Simulation summary

Crystal  Space group  System  Functional  Remark  IP [eV]
orthorhombic AgCs2S4V (010) surface  Fddd, orthorhombic  10.5 Å film  HISS  -  5.30
Fr2I4Sn  -  film, in (100) orientation,, about 12 Å thick (on the ordered crystal's own axes)  PBEsol  -  4.63
rhombohedral ClSbSe  R-3m, rhombohedral  ultrathin sheet, 3 layers  PBEsol+D3(BJ)  doubtful  6.40
orthorhombic Cu2GeHgS2Se2 (110) surface  Fmm2, orthorhombic  5.6 Å film  LDA  -  5.77
In3AlN3P  P3m1  (11-20) surface, 5.3 Å film  r²SCAN  -  5.24
tetragonal AgAsLi2S4 (100) surface  I-42m, tetragonal  13.9 Å film  sX-LDA  -  6.58
monoclinic Gd2O7Si2 (010) surface  P2_1/c, monoclinic  5.5 Å film  PBEsol  -  5.88
monoclinic AsAuTe4 (010) surface  C2/m, monoclinic  6.3 Å film  BLYP  -  4.57
CaAlAsO  P63mc  (11-20) surface, 3.9 Å film  HSE06  -  5.28
In2MnNiO6  P21/c  (010) surface, 10.6 Å film  vdW-DF2  -  6.12
orthorhombic Mg2MnSe3 (100) surface  Imm2, orthorhombic  4.2 Å film  HSE12  not the ground state  6.72
Al2BAs3  Imm2  (010) surface, 11.4 Å film  HSE06  -  5.04